Q: What does r2SCAN on r2SCAN+rVV10 geometries give for a free-standing (-111) film of 6 cation layers cut from monoclinic (P21/c) ZrO2 (bare, doped with 2 Ga for Zr and 1 O vacancy per 44 Å² cell, dopants in the middle layers) (remark: not checked against measurements)?
A: The solution energy per Ga, taking up β-Ga$_{2}$O$_{3}$ and giving off monoclinic ZrO$_{2}$ is 1.272 eV per Ga and the magnitude of the doping-induced change in the vacuum-level step is 0.10 eV.